Calculated properties

ZrIrAgIn (F-43m)
functional: r2SCAN
formation energy from the elements: -0.43 eV/atom

TaCo2Ni (P4/mmm)
functional: HSE06
formation energy from the elements: -0.08 eV/atom

Ba2ScAsO6 (Fm-3m)
functional: PBEsol
formation energy from the elements: -2.69 eV/atom

InGa3Sb2 (P-3m1)
functional: rSCAN
formation energy from the elements: 0.11 eV/atom

Ir4S3OCl4 (P3m1)
functional: LDA
remark: doubtful: it includes the strain energy of another functional's geometry
formation energy from the elements: -0.48 eV/atom

NaRhS2 (P-3m1)
functional: RPA@r2SCAN
formation energy from the elements: -0.97 eV/atom

Ca3AsIBr2 (P4/mmm)
functional: SevenNet-0 (machine-learned potential)
formation energy from the elements: -1.76 eV/atom

Mn2GeSe4 (Cmmm)
functional: HSE06
remark: not the ground state
formation energy from the elements: -0.64 eV/atom